DFT results

1. In3 Mg2 Rh1 in Pmma, neutral magnesium self-interstitial, supercell size: 24 atoms: r²SCAN largest shift of a host atom 0.648 Å
2. Fe2 Mn1 Ni2 in P4/mmm: MACE-MPA-0 (machine-learned potential) (remark: doubtful: it relaxed to a cell whose proportions differ from the given one's by over 8%) volume 11 Å³/atom
3. Ni2 Sc1 Zn1 in P4/mmm, neutral antisite zinc on the nickel sublattice, supercell size: 32 atoms: PBEsol density of states within about 0.4 eV of the Fermi level 0.464 states/eV per atom
4. Ag1 Ga2 Li1 S4 in I4̄, zinc on the silver site, site fraction 1/4: HSE06 calculated widest gap near the Fermi level 2.852 eV, calculated gap between filled and empty levels 0.000 eV
5. Ba1 Co1 O6 Sr1 U1 in F4̄3m: HSE06 formation energy -2.8 eV/atom
6. Ag1 Ir1 La2 Zn1 in P1̄: HSE12 density of states within about 0.4 eV of the Fermi level 0.502 states/eV per atom
7. Au1 Lu1 Pd3 in Cm: r²SCAN density of states within about 0.4 eV of the Fermi level 0.480 states/eV per atom, energy of mixing from LuPd4 and LuAu4 in the I4/m structure -16.58 meV/atom
8. Ga3Al2N2P3 in I-4m2, (100) surface, 3.6 Å film: HSE06 (remark: doubtful: it includes the strain energy of another functional's geometry) surface energy 0.6 J/m2
9. In5P4As in R-3m: HSE06 (remark: doubtful) density of states within about 0.2 eV of the Fermi level 0.344 states/eV per atom
10. Sb1 Se3 Si1 in R3̄: SevenNet-0+D3(BJ) (machine-learned potential) volume 25 Å³/atom
11. Co2 Cu1 Nb2 in P4/mbm: PET-OMat-S (machine-learned potential) bulk modulus 186 GPa
12. Ge2 Sn1(0 0 1) surface in Imma, H-terminated 6.0 Å slab: HSEsol calculated band gap 1.4 eV